Computed values

| crystal | space group | functional | remark | result |
|---|---|---|---|---|
| tetragonal UCoSrBaO6 | P4_2/n | r2SCAN+U | - | density 7.16 g/cm³; energy above competing phases 17 meV/atom |
| rhombohedral Hf8PdSb4Te8 | R-3m | r2SCAN | - | bulk modulus 53 GPa |
| trigonal CuNb4Ti20Hf8C20S16 | P3m1 | r2SCAN | - | volume 13.5 Å³/atom |
| cubic AlRu2Ge(331) surface | Fm-3m | r2SCAN | - | work function 4.58 eV |
| Sr4AgO6 | P-1 | r2SCAN | - | energy of formation -2.22 eV/atom |
| tetragonal In7Cd6Ag4Li3S20 | I-4 | r2SCAN+rVV10 | - | computed least direct gap 0.44 eV |
| monoclinic Cs24O7Te4 | Pm | r2SCAN+rVV10 | - | density 3.82 g/cm³; energy above competing phases 39 meV/atom; cohesive energy 2.54 eV/atom; states at Fermi level 0.15 per eV per atom |
| monoclinic Ca7N10 | C2/m | r2SCAN | - | volume 15.1 Å³/atom |
| monoclinic Cs2SiTe3(201) surface | C2/m | r2SCAN+rVV10 | about 0.7 eV more on a face of like energy | semilocal ionisation energy 3.64 eV; semilocal electron affinity 2.24 eV |
| hexagonal ReW3Zr2(10-10) surface | P6_3/mmc | r2SCAN | - | work function 3.89 eV |
| TlSb31O48 | P1 | r2SCANh | - | energy of formation -1.35 eV/atom |
| trigonal InYAs2 | P3m1 | HSE06 | - | computed band gap 0.90 eV |
| trigonal Mo7Li5Si4N18 | P3m1 | PBEsol | - | density 5.30 g/cm³; energy above competing phases 64 meV/atom; states at Fermi level 0.39 per eV per atom |
| cubic Ta6Mg7O15 | Pm-3n | r2SCAN | - | energy of formation -2.60 eV/atom |
| hexagonal Al5Sr5Ge | P-6m2 | r2SCAN+rVV10 | - | volume 27.7 Å³/atom |
| trigonal BiCs3O | P3_1 | HSE06 | - | computed least direct gap 1.39 eV; computed band gap with spin-orbit coupling 0.91 eV |